Computed values

Q: What does r2SCAN with a full core hole give for an O atom (neighbours Zn at 2.06 Å (which has 4 O), In at 2.11 Å (6 O), In at 2.23 Å (6 O), In at 2.29 Å (6 O)) in a-InGaZnO4 (cooling rate 3 K/ps) (undefected host, quenched structure no. 8, broadening width 1 eV, energies corrected to reproduce the experimental peak in ZnO) (remark: not checked against measurements; a learned potential made the glass)?
A: The O K-edge XAS peak cross-section (1st of 4 peaks) is 1.08 Mb, the σ_peak (O K-edge, 2nd of 4 peaks) is 0.71 Mb, the O K-edge absorption cross section at the 3rd of 4 peaks is 0.74 Mb and the absolute height of the 4th of 4 oxygen K-edge XAS peaks is 0.37 Mb.